compound & symmetry & theory & S K-edge linear dichroism [Mb] & BSE core-exciton binding energy of the first S K-edge peak [eV] \\
\hline
ZnS & R3m & BSE on r2SCAN & 0.04 & -0.9 \\
CdGaSbS & R3m & BSE on r2SCAN & 0.06 & -1.5 \\
TlCuHfS3 & Cmcm & BSE on r2SCAN & 0.18 & -0.4 \\
Cu2ZnSiSe2S2 & C2 & BSE on r2SCAN & 0.18 & -0.7 \\